Computed values

Crystal	Symmetry	System	Method	Remark	Result
NiSc2	Fd-3m	-	DFT-r2SCAN	-	rms displacement along one axis at 298 K (Sc) 0.112 Å; rms displacement along one axis at 298 K (Ni) 0.149 Å
GaNi2Hf2Sb	I-42d	free holes	HSE06 + spin-orbit coupling	-	Seebeck coefficient at 300 K (doping 1e+18 per cm³) 545 μV/K; Seebeck coefficient at 300 K (doping 1e+19 per cm³) 353 μV/K; Seebeck coefficient at 300 K (doping 1e+20 per cm³) 190 μV/K; Seebeck coefficient at 300 K (doping 1e+21 per cm³) 63 μV/K
CH5ClNO3PZn	P2_1/c	-	r2SCAN+rVV10 and r2SCAN	-	strongest infrared line 3112 cm-1; strongest infrared line's intensity 859 km/mol; total infrared intensity 6242 km/mol; highest polar longitudinal frequency 3394 cm-1
Al2GeS	I-42d	at 600 K	DFT-r2SCAN	-	lattice thermal conductivity within one 100 nm grain (a) 4.2 W/(m K); lattice thermal conductivity within one 100 nm grain (b) 4.2 W/(m K); lattice thermal conductivity within one 100 nm grain (c) 4.3 W/(m K)
Ba4Ti3O10	Fmm2	holes	HSE06 + spin-orbit coupling	-	Seebeck coefficient at 900 K (doping 1e+18 per cm³) 839 μV/K; Seebeck coefficient at 900 K (doping 1e+19 per cm³) 641 μV/K; Seebeck coefficient at 900 K (doping 1e+20 per cm³) 442 μV/K; Seebeck coefficient at 900 K (doping 1e+21 per cm³) 242 μV/K
Tl4O3	P2_1/m	free holes	HSE06 + spin-orbit coupling	-	highest power factor over relaxation time (300 K) 12 ×10¹⁰ W/(m K² s); highest power factor over relaxation time (600 K) 30 ×10¹⁰ W/(m K² s); highest power factor over relaxation time (900 K) 41 ×10¹⁰ W/(m K² s)
PbPd2Ho2	P4/mbm	-	DFT-r2SCAN	-	phonon energy below which half of the resistivity at 77 K lies 8.3 meV
ScGaF6	Fm-3m	electrons	HSE06 + spin-orbit coupling	The electrons are so heavy that they may hop rather than move in bands, which the calculation assumes	Seebeck coefficient at 900 K (doping 1e+18 per cm³) -1013 μV/K; Seebeck coefficient at 900 K (doping 1e+19 per cm³) -816 μV/K; Seebeck coefficient at 900 K (doping 1e+20 per cm³) -618 μV/K; Seebeck coefficient at 900 K (doping 1e+21 per cm³) -420 μV/K